First-principles data

formula & functional & remark & log10(k$_{1}$/s⁻¹), forward step, T = 200 °C & log10(k$_{1}$/s⁻¹), forward step, T = 300 °C & log10(k$_{1}$/s⁻¹), forward step, T = 400 °C & log10 of the reverse reaction rate per site in s⁻¹ at unit coverages and 300 °C \\
\hline
the reaction CHCHCHCHC* → CHCHCHC* + CH* on Al/Ni-terminated NiAl(110) & harmonic transition-state theory on r2SCAN+rVV10//rev-vdW-DF2 & the same calculation in rev-vdW-DF2 missed its lab check on barriers & -3.0 & -0.3 & 1.7 & 3.4 \\